PET-OMat-S+D3(BJ) (machine-learned potential) predicts that Hf3 Se5 Te1 (#146) has an elastic modulus C44 of 15.62 GPa and a Poisson's ratio (Voigt–Reuss–Hill average) of 0.184. HSE06 gives Bi2CrAlO6 (R3) a volume per atom of 11.5 Å3/atom.